DFT results

Crystal  System  Functional  Remark  Formation energy (E_F = E_g/2) [eV]
K2NiF4-type calcium orthosilicate  Caᵢ, in the growth regime where the defect forms most readily  r2SCAN with HSE06 band edges  further charges may be stable  5.78